Simulation summary

When substitutional platinum in germanium (lowest-energy configuration for each charge state) is calculated with HSE06 (remark: a charge isn't stable at this strain), the change in formation energy at -2% biaxial strain in the (001) plane in the most favourable orientation (charge +1, Fermi level at the valence band top) is -87 meV, the change in formation energy at +2% biaxial strain in the (001) plane in the most favourable orientation (charge +1, Fermi level at the valence band top) is 95 meV and the change in formation energy at -1% strain under uniaxial stress along [110] in the most favourable orientation (charge +1, Fermi level at the valence band top) is 27 meV.